First-principles data

Compound	Space group	Functional	Magnitude of the Cu spin magnetic moment with spin-orbit coupling [Bohr magnetons]
SrCu2(TeO3)2Cl2	P21	r2SCAN	0.64
CuSnF6	P-1	r2SCAN	0.80